Crystal & Space group & System & Theory & Remark & Compression modulus [GPa] & expt. \\
\hline
CaS₂ & I4/mcm, #140 & - & GGA-PBEsol & - & 62 & - \\
SnCd6S3Te4 & Imm2 & - & PET-MAD-S 1.6 (machine-learned potential) & - & 37 & - \\
In₂AuPd & P3̄m1, #164 & - & GGA-PBEsol & - & 100 & - \\
PdZrGeSi & Pmn2₁, #31 & - & GGA-PBEsol & - & 134 & - \\
Ba4BiAs3O10 & P1 & - & GGA-PBEsol & - & 47 & - \\
Nb₃TaS₈ & R3m, #160 & - & rVV10 & - & 52 & - \\
CuAl3As2Se2 & P-4m2 & - & LDA & - & 78 & - \\
chalcopyrite GaCuSe₂ & - & at 0.5 GPa & r²SCAN & - & 72 & GaCuSe2 (chalcopyrite, I-42d) at ambient pressure: bulk modulus 71 GPa \\
ReCaBr₅Cl & P1, #1 & - & rVV10 & not the ground state & 15 & - \\
Zr4Pd4LiAg3 & Imm2 & - & PET-OMat-S (machine-learned potential) & - & 111 & - \\
CdZn2S2Te & P3m1 & - & GGA-PBEsol & - & 60 & - \\
ZnPt₂Y & I4/mmm, #139 & - & GGA-PBEsol & - & 149 & - \\
V₂ZrB₆ & P6/mmm, #191 & - & PET-OMAD-S (machine-learned potential) & - & 240 & - \\
Mg2Hg2TeSe3 & Cm & - & SevenNet-0 (machine-learned potential) & - & 40 & - \\
Au₂RhY & I4/mmm, #139 & - & GGA-PBEsol & - & 151 & - \\
In2Ga2S3Se & P3m1 & - & PET-MAD-S 1.6+D3(BJ) (machine-learned potential) & - & 34 & - \\
NiMn₂Co & P4/mmm, #123 & - & GGA-PBEsol & not the ground state & 402 & - \\
Ag₆TeO₆ & R3̄, #148 & - & GGA-PBEsol & - & 69 & - \\
Ti3NbSi8 & Cm & - & MACE-MPA-0 (machine-learned potential) & - & 153 & - \\
CuTaHf & I4mm, #107 & - & PET-MAD-S 1.6 (machine-learned potential) & - & 143 & - \\
ZnMgGe & F4̄3m, #216 & - & HSE & - & 61 & - \\
Al₄InSb₅ & Cm, #8 & - & HSE & - & 54 & - \\
AlGa₂NSb₂ & Imm2, #44 & - & GGA-PBEsol & - & 73 & - \\
CdRbAsBr₃Cl₃ & P1, #1 & - & r²SCAN & - & 15 & - \\
Hf2W3Mn & R-3m & - & HSE & - & 233 & - \\
AlCo₃Ti₂ & R3̄m, #166 & - & HSE & - & 189 & - \\
GaIn₄Sb₅ & Imm2, #44 & - & PET-OMat-S (machine-learned potential) & - & 39 & - \\
Cu₂MgBa & R3̄m, #166 & - & PET-OMat-S (machine-learned potential) & - & 37 & - \\
TlKTe₂ & I4/mcm, #140 & - & BEEF-vdW & - & 16 & - \\
Hg₃ZnS₂Se₂ & C2, #5 & - & Stillinger-Weber (force field) & - & 64 & - \\
MoMg₃P₄ & Pmn2₁, #31 & - & PET-OMAD-S (machine-learned potential) & - & 58 & - \\
ZnHg₃SeS₂Te & Cm, #8 & - & Stillinger-Weber (force field) & - & 62 & - \\